DFT results

| Compound | Space group | System | Theory | Remark | ⁹¹Zr quadrupole coupling constant CQ [MHz] |
|---|---|---|---|---|---|
| monoclinic ZrO2 | P21/c | Sr on Zr's site next to a vacancy of O, charge -1, spin 1/2, on the O site with 3 Zr at a mean 2.09 Å, about C1 symmetry, nucleus: Zr with 6 O at 2.00 to 2.28 Å, 3.59 Å from the atom with the most spin | r2SCAN on HSE06 geometries | not checked against measurements; the sign means little, as η is near 1 | -48.3 |